DFT results

Zr2PdAl3 [R-3m], Hf substituting for Zr, 1 in 8 by MS-PBEl (remark: doubtful: it includes the strain energy of another functional's geometry) → energy of substitution 0.25 eV
Fe2Ga3 [P-3m1, No. 164], (0001) facet, 14.6 Å slab by HSEsol → electronic density of states near the Fermi level (within about 0.2 eV) 0.316 states/eV per atom, spin polarisation of the electronic states near the Fermi level -17.19 %, largest local spin magnetic moment μ_spin 3.000 Bohr magnetons
Ge3SeTe2 [P3m1, No. 156], P_Se, substitution level 1/4 by vdW-DF-C09 (remark: doubtful: it includes the strain energy of another functional's geometry) → energy of substitution 1.10 eV
BaFe2H6, (10-11) film, about 9 Å thick (on the ordered crystal's own axes) by r2SCAN → electron work function 3.68 eV
Ba3Sr2Ca [Cmmm], (100) surface, 9.9 Å film by HSE06 → electron work function 2.40 eV
In3S6Sc [P2_1/m, No. 11] by PET-OMat-S (machine-learned potential) → G_Hill 23.25 GPa, polycrystalline Young's modulus (Hill) 61.41 GPa, Poisson's ratio (Voigt–Reuss–Hill average) 0.321, polycrystalline P-wave velocity 4.431 km s⁻¹, transverse wave speed cT in a polycrystalline solid 2.276 km s⁻¹, Debye temperature from elastic wave velocities 272.8 K
Al2GaO6Sc [R3, No. 146] by PBEsol → elastic stiffness constant C33 342.6 GPa, elastic stiffness constant C44 102.4 GPa, maximum zone-centre phonon frequency ω_max of the modelled cell 685.1 cm-1, Poisson's ratio (Voigt–Reuss–Hill average) 0.289, polycrystalline P-wave velocity 8.841 km s⁻¹, transverse wave speed cT in a polycrystalline solid 4.813 km s⁻¹
Al3CuNiPt3 [R3, No. 146] by vdW-DF3-opt1 → electronic density of states near the Fermi level (within about 0.4 eV) 0.419 states/eV per atom
YRhIn [P-62m], (10-10) surface, 6.4 Å film by r2SCAN (remark: doubtful) → electronic density of states near the Fermi level (within about 0.2 eV) 0.651 states/eV per atom
AlI4Na [I-4, No. 82], Ga_Al, substitution level 1/8 by B1WC → calculated largest energy gap near the Fermi level 4.271 eV, calculated energy gap between occupied and unoccupied states 4.271 eV
In5LaRu [P4/mmm, No. 123], neutral Ru_i, 28-atom simulation cell by PBEsol → electronic density of states near the Fermi level (within about 0.4 eV) 0.492 states/eV per atom
ordered HfS1.5Te0.5 [Pm, No. 6] by LDA → calculated band gap 0.00 eV
PdIn [P213] by HSE06 → calculated band gap 0.00 eV [expt.: PdIn (B2, Pm-3m): band gap 0 eV (a metal, no gap)]
Au3Rh2Zn4 [P-3m1, No. 164], (10-10) facet, 14.8 Å slab by HSE06 → electronic density of states near the Fermi level (within about 0.2 eV) 0.255 states/eV per atom
AgAuZr2 [I4/mmm, No. 139] by r2SCAN → electronic density of states near the Fermi level (within about 0.2 eV) 1.002 states/eV per atom, Fermi velocity averaged over the Fermi surface 5.110 10⁵ m/s
O9YZr4 [P1, No. 1], neutral V_O (site 9 of 9), 28-atom simulation cell by r2SCAN → average outward breathing displacement of the defect's nearest neighbours -0.146 Å, maximum atomic displacement in the host lattice 0.411 Å
AgCa4CuN2 [Amm2, No. 38], (110) facet, 4.3 Å slab by N12 (remark: doubtful: it includes the strain energy of another functional's geometry) → surface energy σ 1.20 J/m²
Ag5O4PSe [P4/nmm, No. 129], Sb_P, substitution level 1/4 by EV93 → calculated largest energy gap near the Fermi level 0.442 eV, calculated energy gap between occupied and unoccupied states 0.442 eV
Ni2ScTi [P4/mmm, No. 123], (110) facet, 4.3 Å slab by LDA → electronic density of states near the Fermi level (within about 0.2 eV) 1.084 states/eV per atom
Cd6S2SeTe3 [Cm, No. 8] by LDA (remark: doubtful: it includes the strain energy of another functional's geometry) → E_form -0.39 eV atom⁻¹
AuTeH [P-1], neutral Au vacancy (2-fold site), 36-atom cell by rVV10 → average outward breathing displacement of the defect's nearest neighbours -0.527 Å, maximum atomic displacement in the host lattice 0.538 Å
ordered BaSe0.4S0.4Te0.2 [Cm, No. 8] by PET-OMAD-S (machine-learned potential) → bulk modulus B0 38 GPa
BaSn5Te6 [C2/m, No. 12], (010) facet, 20.4 Å slab by r2SCAN+SOC (remark: doubtful: it includes the strain energy of another functional's geometry) → surface energy σ 0.31 J/m²
Au2Si2Y [I4/mmm, No. 139] by LDA → electronic density of states near the Fermi level (within about 0.4 eV) 0.255 states/eV per atom